DFT results

Within DFT (PBEsol), Ba2WO4 (I4/mmm) is found to have a ρ of 8.179 g/cm³, a nearest-neighbor distance averaged over all atoms of 2.202 Å, an a-axis length of 3.968 Å, a length of lattice vector c of 13.47 Å and a mean distance between the tungsten site and the 6 closest atoms of 2.019 Å.
Sr4ZnO5 (I4) was studied in HSE06 hybrid DFT, where its ρ equals 5.199 g/cm³, its nearest-neighbor distance averaged over all atoms equals 2.316 Å, its a-axis length equals 7.830 Å, its length of lattice vector c equals 5.166 Å and its mean distance between the strontium site and the 6 closest atoms equals 2.546 Å.
Within r2SCAN meta-GGA, ZnAlAsTe (R3m) is found to have a ρ of 4.799 g/cm³, a nearest-neighbor distance averaged over all atoms of 2.491 Å, an a-axis length of 4.144 Å, a length of lattice vector c of 20.58 Å and a mean distance between the arsenic site and the 4 closest atoms of 2.479 Å.
ordered BaS0.5Te0.5 (P4/mmm) was studied in r2SCAN meta-GGA, where its ρ equals 4.631 g/cm³, its nearest-neighbor distance averaged over all atoms equals 3.388 Å, its a-axis length equals 4.792 Å, its length of lattice vector c equals 6.782 Å and its minimum pair distance r_min around Ba sites equals 3.388 Å.
Ti2Mo2Rh (I4/mmm) was studied in r2SCAN meta-GGA, where its ρ equals 8.493 g/cm³, its nearest-neighbor distance averaged over all atoms equals 2.687 Å, its a-axis length equals 3.116 Å, its length of lattice vector c equals 15.73 Å and its mean distance between the rhodium site and the 8 closest atoms equals 2.699 Å.
Ca2La2O2S3 (C2/m) was studied in r2SCAN meta-GGA, where its ρ equals 3.828 g/cm³, its nearest-neighbor distance averaged over all atoms equals 2.429 Å, its a-axis length equals 13.58 Å, its b equals 4.026 Å, its length of lattice vector c equals 9.870 Å and its lattice parameter β (conventional cell) equals 128.6 deg.
Within r2SCAN meta-GGA, Ta2Ru2CN3 (Pmm2) is found to have a ρ of 12.44 g/cm³, a nearest-neighbor distance averaged over all atoms of 2.163 Å, an a-axis length of 2.914 Å, a b of 5.679 Å, a length of lattice vector c of 4.985 Å and a mean distance between the ruthenium site and the 6 closest atoms of 2.213 Å.
Hg3Ga3S3Te2Se (P31m) was studied in r²SCAN+D3(BJ), where its ρ equals 6.832 g/cm³, its nearest-neighbor distance averaged over all atoms equals 2.517 Å, its a-axis length equals 6.157 Å, its length of lattice vector c equals 9.188 Å and its mean distance between the mercury site and the 4 closest atoms equals 2.829 Å.
VW2 (P-3m1) was studied in r2SCAN meta-GGA, where its ρ equals 15.44 g/cm³, its nearest-neighbor distance averaged over all atoms equals 2.685 Å, its a-axis length equals 4.380 Å, its length of lattice vector c equals 2.709 Å and its mean distance between the tungsten site and the 8 closest atoms equals 2.692 Å.
Nb3W5 (Im-3m) was studied in r2SCAN meta-GGA, where its ρ equals 14.99 g/cm³, its nearest-neighbor distance averaged over all atoms equals 2.783 Å, its a-axis length equals 6.427 Å and its mean distance between the niobium site and the 8 closest atoms equals 2.783 Å.
Hf3RuIn2 (P4/mmm) was studied in r2SCAN meta-GGA, where its ρ equals 11.92 g/cm³, its nearest-neighbor distance averaged over all atoms equals 2.944 Å, its a-axis length equals 3.122 Å, its length of lattice vector c equals 12.38 Å and its mean distance between the indium site and the 8 closest atoms equals 3.121 Å.
Within r2SCAN meta-GGA, Zr2AuCu (Pmm2) is found to have a ρ of 9.904 g/cm³, a nearest-neighbor distance averaged over all atoms of 2.830 Å, an a-axis length of 3.224 Å, a b of 4.630 Å, a length of lattice vector c of 4.976 Å and a mean distance between the copper site and the 12 closest atoms of 2.973 Å.